According to vdW-DF2, AlCl3 on Ir(111) precovered with 0.25 ML O in fcc sites, (2×2) cell (coverage 0.98 per nm², intact) has a closest bonding distance of adsorbate Al to surface O of 1.83 Å.
At the r²SCAN+rVV10 level, Pt(MeCp)Me3 adsorbed on bare Co(0001) (coverage 1.19 per nm², intact) (remark: this method missed its lab check; at best metastable, as a reacted form is lower in r2SCAN+rVV10) shows an E_slab+ads − E_slab − E_ads,free of -1.14 eV.
At the HSE06 on r²SCAN geometries level, an O atom (bonded to 1 In, 1 Ga and 1 Zn; to 1 In, 1 Ga and 2 Zn without the defect; 1.73 Å from the defect) at interstitial H (charge -1; as a hydroxyl; nearest metals Zn at 2.4 Å, Zn at 2.4 Å, Zn at 2.5 Å, Zn at 2.5 Å and Ga at 2.6 Å) in InGaZnO4 in a low-density amorphous state at 4.75 g/cm³ (remark: such values missed their lab check; a learned potential made the glass; it may ionize in a larger cell; metals trap two of the electrons, and in HSE06 such forms are almost never as stable as charge +1) shows a nuclear quadrupole coupling constant C_Q of ¹⁷O of -3.72 MHz.
At the B2GP-PLYP-D3(BJ)//ωB97X-D3(BJ) level, the gas-phase dissociation WO2(NH2) → WO2 + NH2 (remark: not checked against measurements) shows a 0 K bond dissociation energy of 4.66 eV.
At the RPBE + dilute-defect thermodynamics level, a W-on-Si antisite defect in W5Si3 [I4/mcm] (site of multiplicity 4 and symmetry 422) (remark: not checked against measurements) shows an E_f^eff (300 °C, stoichiometric) of 1.24 eV, an effective formation energy at 300 °C with 0.2 at.% excess Si of 2.19 eV and an effective formation energy at 300 °C with 0.2 at.% excess W of 0.88 eV.
According to r2SCAN, a regular Al-O bond near the interface of amorphous Al2O3 on amorphous InGa3Zn2O8 (0.1 Å into the amorphous InGa3Zn2O8 from interface 1, total charge 0, reaction: among the atoms of Al-O + H2, a step that breaks In-O and H-H and forms In-H, Zn-O and O-H) (remark: one path at one site in one model; not checked against measurements) has an EIS − E(site⁰) − E(H2, gas) of 1.25 eV and a FS energy referenced to the separated reactants, neutral site and gas-phase H2 of 2.17 eV.
According to PBEsol ΔSCF on r²SCAN geometries, Si-site Sn paired with H in an interstitial position in alpha-quartz SiO2 (charge -1, atom: O with 1 Si at 1.58 Å and 1 Sn at 2.08 Å, 1.7 Å from the defect) (remark: such values missed their lab check) has an O 1s core-level shift relative to the perfect crystal of -3.03 eV.
According to LDA, perovskite CaTiO3 with 2 Sc substituting for Ti and 1 O vacancy per 8 formula units (lowest arrangement found, stress-free, space group P1, pseudocubic axes a ≤ b ≤ c) (remark: the same calculation in PBEsol on the r2SCAN+rVV10 structure missed its lab check) has a clamped-ion permittivity ε∞,a of 5.44, an ε∞ along b of 5.41 and an ε∞ along c of 5.16.